Calculated properties

Crystal & Space group & Case & Theory & Remark & Highest phonon wavenumber at q = 0 (without LO–TO splitting) [cm^-1] \\
\hline
Mg4Se3O & P-43m & in the unit cell of Mg4Te3O & DFT (PBEsol) & without LO-TO splitting & 297 \\